Ge-doped polar orthorhombic Hf₀.₂₅Zr₀.₇₅O₂ (Pca2₁) with Ge on 3.12% of cation sites, 0 GPa, Zr₂₄Hf₇GeO₆₄ quasirandom supercell, single configuration by r²SCAN+rVV10 → density 6.990 g/cm^3, effective frequency of the polar lattice vibrations 304 1/cm
clean, distorted cubic TaN(100) surface, Si atom (in ClH2Si; bonded to 2 H and Cl, and to Ta of the surface) of reacted SiH2Cl2 (split into ClH2Si (on Ta) and Cl (on Ta)), adsorbed at an areal density of 0.65/nm² by RPBE ΔSCF on r²SCAN+rVV10 geometries (remark: not checked against measurements; the thin slab distorts; the surface is metastable, as it has a lower form; the slab is probably too thin, so it may be 0.4 eV off; other products may be lower) → vacuum-referenced Si 2p3/2 binding-energy shift (work function of the adsorbate-free surface added) vs. gas-phase SiH₂Cl₂ (Si bonded to 2 H and 2 Cl) -5.01 eV
clean Si₀.₂₅Ge₀.₇₅(001) surface with (2×1) periodicity, reaction SiH4(g) → SiH3* + H* (dissociative adsorption) at the two atoms of one dimer (bare Si and bare Si), surface cell area 2.51 nm² by r²SCAN+rVV10 (remark: one random arrangement of the alloy) → ZPE correction to the activation barrier, relative to the adsorbed state -0.02 eV, ΔZPE of the transition state relative to the separated reactants 0.02 eV, zero-point vibrational energy (ZPVE) correction to the adsorption energy of the reactant before it reacts 0.03 eV, ΔZPE of reaction (separated reactants → product) 0.05 eV
amorphous In-Ga-Zn-O (In:Ga:Zn = 1:3:6), O atom (bonded to 1 Ga and 3 Zn at 1.90 to 2.09 Å), pristine, quenched model 4 by LAK on r²SCAN geometries (remark: such values missed their lab check; a learned potential made the glass) → C_Q (e²qQ/h) of ¹⁷O -1.95 MHz
non-crystalline InGaZnO₄ with 6.9 surface OH groups per square nanometer, reaction O-H* + Hf(NMe2)4 → O-Hf(NMe2)3* + HNMe2 (Hf(NMe2)4 = tetrakis(dimethylamido)hafnium), 1.16 nm² surface unit cell by optB88-vdW//r²SCAN+rVV10 (remark: r2SCAN+rVV10 missed its lab check on barriers; a lower path may exist; one patch of a glass that a learned potential made; the slab has a lower form) → apparent barrier (transition state vs. separated reactants) -2.00 eV
amorphous In-Ga-Zn oxide (In:Ga:Zn = 4:1:1), O atom (bonded to 3 In and 1 Zn; 2.82 Å from the defect) at an O vacancy holding two H (charge 0; as two H on metals; the missing O was bonded to 2 In, 1 Ga and 1 Zn; nearest metals Ga at 2.0 Å, In at 2.4 Å, Zn at 2.4 Å, In at 2.5 Å and In at 3.2 Å) by LAK on r²SCAN geometries (remark: such values missed their lab check; a learned potential made the glass) → C_Q (e²qQ/h) of ¹⁷O 2.02 MHz
the aqueous cleavage of the Zr-O bond of Zr(OH)3-OZr(OH)3 (a cluster model of ZrO2) by H3PO4, 3 further explicit waters, etchant at 1 mol/L, a path on which the metal first binds the new group by LC-ωPBE-D3(BJ)/SMD//B3LYP-D4 (remark: this method missed its lab check; includes the metal's uptake of water; the metal may hold too few waters; forms with a further bridge, which can be much lower, were left out) → IM3 free energy (ΔG) measured from the separate reactants at 25 °C with a new group other than water attached to the metal before bond cleavage -104.3 kJ mol⁻¹, Gibbs energy of the fourth intermediate relative to the separated reactants (with the bond whole and a new group other than water on the metal, 25 °C) -123.6 kJ/mol, free energy of TS5 (Zr-O bond breaking) at 25 °C with respect to the separated reactants -55.0 kJ mol⁻¹, relative free energy of the product complex (PC) at 25 °C, with the sum of the isolated reactants set to zero -92.3 kJ mol⁻¹
an extra Mo atom in hydrogenated amorphous silicon carbonitride (SiCN:H) with 39% H, Fermi level at mid-gap by DFT-r2SCAN (remark: not checked against measurements; the glass is a bond-switching model; no lower charge was tried) → most stable charge state 0.00 e